DFT results

amorphous indium zinc oxide with an atomic In:Zn ratio of 2:1, O atom (bonded to 2 In and 2 Zn; 3.42 Å from the defect) at interstitial H (charge -1; as a hydroxyl; nearest metals Zn at 2.4 Å, In at 2.6 Å, In at 2.7 Å, Zn at 2.8 Å and In at 2.9 Å) by r2SCAN (remark: not checked against measurements; a learned potential made the glass; it may ionize in a larger cell; metals trap two of the electrons, and in HSE06 such forms are almost never as stable as charge +1; includes a lasting rearrangement of the glass; without the cell's charged background, about 0.2 eV higher per unit of positive charge; with the core hole its sign may differ) => initial-state chemical shift of the O 1s binding energy from its mean in the defect-free film 0.31 eV, ΔEB(O 1s, initial state) with respect to the same site in the defect-free cell 0.20 eV
a-InGaZnO (In:Ga:Zn = 2:1:3), O atom (bonded to 2 In and 1 Ga; 2.89 Å from the defect) at interstitial H (charge -1; as H on metal; nearest metals Zn at 1.6 Å, In at 1.9 Å, Zn at 2.4 Å, Zn at 2.5 Å and Ga at 2.9 Å) by r2SCAN (remark: not checked against measurements; a learned potential made the glass; usually not the lowest form at this charge; without the cell's charged background, about 0.2 eV higher per unit of positive charge; with the core hole its sign may differ) => initial-state chemical shift of the O 1s binding energy from its mean in the defect-free film -0.27 eV, ΔEB(O 1s, initial state) with respect to the same site in the defect-free cell 0.00 eV